{"compound": "W3Ti", "space_group": "#225", "method": "vdW-DF-cx", "remark": "doubtful: it includes the strain energy of another functional's geometry", "formation energy [eV/atom]": -0.08}
{"compound": "Cu2SiO4", "space_group": "I41/amd", "method": "vdW-DF-cx", "remark": "doubtful", "formation energy [eV/atom]": -1.40}
{"compound": "1T-PtSSe", "method": "optB88-vdW", "remark": "doubtful: it relaxed to a cell whose proportions differ from the given one's by over 8%", "formation energy [eV/atom]": -0.46}
{"compound": "TiZrAs2Br2", "space_group": "#10", "method": "PET-OMAD-S (machine-learned potential)", "remark": "doubtful: it includes the strain energy of another functional's geometry", "formation energy [eV/atom]": -0.84}
{"compound": "Ti4CaSrBa2O12", "space_group": "#44", "method": "GGA-PBE", "remark": "doubtful: it includes the strain energy of another functional's geometry", "formation energy [eV/atom]": -3.05}
{"compound": "NbOBrI", "space_group": "#5", "method": "MACE-MPA-0+D3(BJ) (machine-learned potential)", "formation energy [eV/atom]": -1.65}
{"compound": "Al2InAsSb2", "space_group": "#8", "method": "PET-OMat-S+D3(BJ) (machine-learned potential)", "formation energy [eV/atom]": -0.12}
{"compound": "Nb3TaN4", "space_group": "#25", "method": "PET-OMAD-S (machine-learned potential)", "formation energy [eV/atom]": -1.36}
{"compound": "NbTiO4", "space_group": "#113", "method": "r2SCAN meta-GGA", "remark": "doubtful: it includes the strain energy of another functional's geometry", "formation energy [eV/atom]": -3.04}
{"compound": "Ba3Mg2ZnB3O9F3", "space_group": "R3", "method": "vdW-DF-cx", "remark": "doubtful: it includes the strain energy of another functional's geometry", "formation energy [eV/atom]": -3.04}
{"compound": "Bi5SbTe5Se", "space_group": "#156", "method": "SevenNet-l3i5 (machine-learned potential)", "remark": "doubtful: it includes the strain energy of another functional's geometry", "formation energy [eV/atom]": -0.19}
{"compound": "Ta8N5", "space_group": "#123", "method": "AM05", "remark": "doubtful: it includes the strain energy of another functional's geometry", "formation energy [eV/atom]": -1.07}